compound  case  functional  remark  result
gas-phase dissociation VO(OiPr)2⁻ → VO(OiPr) + OiPr⁻  -  ωB97M-V//ωB97X-D3(BJ)  not checked against measurements  dissociation energy at 0 K 3.86 eV
Y-substituted wurtzite GaN (8.33% cation-site substitution)  (0001) film biaxially strained by +1%, one Ga44Y4N48 SQS, P reversal in 48 f.u., lowest path found, path unconstrained  LDA  not checked against measurements  switching barrier 96.5 meV per formula unit
amorphous indium gallium zinc oxide with an atomic ratio of In:Ga:Zn = 1:3:6  O atom (bonded to 1 Ga and 2 Zn; to 1 In, 1 Ga and 2 Zn without the defect; 3.94 Å from the defect) at an O vacancy (charge +2; the missing O was bonded to 1 In and 3 Zn; nearest metals Zn at 2.2 Å, In at 2.4 Å, Zn at 2.8 Å, Ga at 3.0 Å and Zn at 3.0 Å)  HSE06 on r²SCAN geometries  such values missed their lab check; a learned potential made the glass  quadrupole coupling C_Q of ¹⁷O 3.28 MHz
one Zr atom on free-standing monolayer h-BN with a single B vacancy whose 3 rim atoms are replaced by O  -  rev-vdW-DF2 on r²SCAN+rVV10 geometries  not checked against measurements; the highest hop lies on one face, not in the crossing; assumes that the spin changes freely  barrier to pass through the sheet from its deepest site 1.75 eV